Simulation summary

InPtZr (P-62m, no. 189)
functional: v2-sregTM
density of states within about 0.2 eV of the Fermi level: 0.322 states/eV per atom

NiCoFeMn (Pmmm, no. 47)
functional: WC
density of states within about 0.4 eV of the Fermi level: 1.256 states/eV per atom
largest spin moment on one atom: 2.461 μB

AlFe2Mn (P4/mmm, no. 123), same cell size and shape as MnFe2Ga
functional: DFT (r2SCAN)
remark: doubtful
orbital moment of the most magnetic element: 0.008 μB

CrAl3 (I4/mmm)
functional: PET-OMat-S (machine-learned potential)
formation energy: -0.15 eV per atom
expt.: CrAl3 (phase not stated): formation enthalpy = -12 kcal/mol, or -0.13 eV/atom (298 K)

AuRhMn2Sb2 (P-4m2, no. 115)
functional: DFT-PBEsol
magnetic moment: 1.34 μB per atom

CoPdHf3Si4 (Cm)
functional: DFT-PBEsol
volume: 15.3 Å³ per atom

MnRh (Pm-3m)
functional: DFT (r2SCAN)
remark: doubtful: two programs disagree under PBEsol
reflectance at 589 nm: 57.37 %
refractive index at 589 nm: 2.336
extinction coefficient at 589 nm: 3.284
extinction coefficient at 193 nm: 2.208

Ba2IrO4 (I4/mmm), -0.8% biaxial strain in the (100) plane
functional: hybrid DFT (HSE06)
density of states within about 0.2 eV of the Fermi level: 0.359 states/eV per atom
energy relative to the unstrained cell: 0.483 meV/atom
mean in-plane stress, positive in tension: -0.416 GPa

CaV2O6 (C2/m), +2.4% biaxial strain in the (001) plane, other dimensions held
functional: DFT (r2SCAN)
mean distance to the nearest neighbour: 1.792 Å
shortest distance from V to its first shell of neighbours: 1.634 Å
longest distance from V to its first shell of neighbours: 1.965 Å

C28H12F4N4O2S2 (P-1), at 1 GPa
functional: r2SCAN+D4
remark: doubtful
hole mass (harmonic mean over directions): 1.284 m_e

BiNiNO (P4/nmm, no. 129), P = 12 GPa
functional: DFT-PBEsol
calculated band gap: 0.00 eV

RbCsSb2O5 (P1, no. 1), same cell size and shape as CsRbBi2O5
functional: WC
electron effective mass: 1.46 electron masses